Computed values

Calculations on a Ga atom (neighbours O at 1.88, 1.91, 2.06 and 2.08 Å; H at 1.60 Å; nearest metal Ga at 3.05 Å; 1.58 Å from the defect) at an O vacancy holding two H (charge 0; as two H on metals; the missing O was bonded to 3 Ga; nearest metals Ga at 1.6 Å, Ga at 2.1 Å, Ga at 2.8 Å, Ga at 2.9 Å and Zn at 3.3 Å) in amorphous InGaZnO4 (cooled at 3 K/ps) with DFT (r2SCAN) (remark: not checked against measurements; a learned potential made the glass; includes a lasting rearrangement of the glass; with the core hole its sign may differ) yield an initial-state chemical shift of the Ga 1s binding energy from its mean in the defect-free film of 0.14 eV and an initial-state Ga 1s core-level binding energy shift relative to the same atom in the defect-free structure of -0.19 eV. Calculations on an ordered monolayer of the aminosilane C16H21NSi (O-H* + R-SiMe2(NMe2) → O-SiMe2R* + HNMe2, R = biphenyl-4-yl) on hydroxylated α-quartz SiO2(0001) (9.7 geminal silanols/nm²) (3.25 molecules/nm², 2 per cell) with BEEF-vdW on rev-vdW-DF2 geometries (remark: this kind of calculation missed its lab check; such changes were mostly too negative) yield a surface-dipole contribution to the work function change on coating (vacuum-level step, no band bending) of -1.55 eV. With r²SCAN+rVV10, we obtain for a substrate-free HfO2 film 4 cation layers thick, cut parallel to the (110) plane of the tetragonal P42/nmc crystal (indexed with a = 3.6 Å, b = 3.6 Å, c = 5.2 Å, no adsorbates, symmetry imposed) (remark: not checked against measurements; keeps its phase only while its symmetry is held; the k-mesh can miss a band edge) a bulk-referenced electron affinity (average of the two surfaces) of 3.18 eV. With r²SCAN+rVV10, we obtain for BuSH adsorbed on Si(111), with one H on each top Si atom (coverage 0.87 per nm², intact) a net atoms-in-molecules (Bader) charge on the adsorbate of -0.01 e and a VL shift upon adsorption of 0.07 eV. Calculations on Mg on Al's site in alpha-Al2O3 (R-3c) (charge +1, spin 1, about C1 symmetry, nucleus: O with 4 Al at 1.87 to 2.02 Å, 2.48 Å from the atom with the most spin) with hybrid DFT (HSE06) yield a ¹⁷O Fermi contact term of -9.40 MHz, a ¹⁷O anisotropic HFCC A_aniso (A∥ = A_iso + 2A_aniso) of -12.6 MHz, a quadrupolar coupling constant χ of oxygen-17 of -1.08 MHz, a ηQ of 0.78, a N↑ − N↓ in the atom's Voronoi cell of 0.145 electrons and an atomic s spin population ρs (PAW sphere) of 0.003 electrons. With harmonic transition-state theory on RPBE//rev-vdW-DF2, we obtain for the reaction Mo((CH3)3CN)2(N(CH3)2)2* → Mo((CH3)3CN)2(CH3NCH2)(N(CH3)2)* + H* on Mo(110) precovered with 4.6 NH per nm² (1.75 nm² cell) (remark: may be too fast, as any rise to the separated fragments isn't counted; the reactant is unbound in this method, so this means little) a lg(k_fwd/s⁻¹) at 200 °C of 9.6, a lg(k_fwd/s⁻¹) at 300 °C of 10.2 and a lg(k_fwd/s⁻¹) at 400 °C of 10.7. With ωB97M-V//r²SCAN+rVV10, we obtain for butanal adsorbed on OH- and NH-terminated β-Si3N4(0001) (6.0 OH/nm², 6.0 NH/nm²) (simulation cell cross-section 1.50 nm²) (remark: not checked against measurements; the slab has a lower form) a ΔE_ads for the molecularly adsorbed state (negative = stable) of -0.79 eV. With optB88-vdW//rev-vdW-DF2, we obtain for the dissociation of adsorbed CCHCHCCHC to adsorbed CHCCHCHC and C on the Rh(111) surface with atomic iodine preadsorbed at a coverage of 3.0 nm⁻² (cell cross-section 1.01 nm^2) (remark: not checked against measurements) a reaction energy at infinite separation of the adsorbed species of 0.04 eV. With rev-vdW-DF2, we obtain for cyclo[CH2CH2CH2CH2CH2CH2CH2CH2]* + * → cyclo[CH2CH2CH2CH2CH2CH2CH2CH]* + H* over Ru(0001) (remark: this method missed its lab check) a barrier height from the adsorbed reactant to the transition state of 0.73 eV and a transition-state energy relative to the gas-phase reactant of -0.13 eV. Calculations on interstitial N in PtAl2 (Fm-3m) with DFT (r2SCAN) yield a defect relaxation volume (192-site supercell) of 7.2 Å^3, a d_min(defect–Al) of 2.00 Å and a QTAIM charge of the N defect atom of -2.22 e. Calculations on cleavage of hydrogen from surface-bound CH4, with CH3 and H both staying adsorbed, on tetragonal WSi2(112) terminated by silicon with rev-vdW-DF2 (remark: not checked against measurements) yield a reaction energy at infinite separation of the adsorbed species of -0.87 eV. Calculations on an O atom (bonded to 1 Ga and 2 Zn; 2.97 Å from the defect) (the lower in coupling of 2 such) at an O vacancy holding one H (charge +1; as H on metal; the missing O was bonded to 2 Ga and 2 Zn; nearest metals Zn at 1.8 Å, Zn at 2.0 Å, Ga at 2.5 Å, Zn at 3.0 Å and Ga at 3.0 Å) in amorphous Ga-Zn-O with Ga:Zn = 1:1 with HSE06 on r²SCAN geometries (remark: such values missed their lab check; a learned potential made the glass) yield a ¹⁷O C_Q of 5.11 MHz.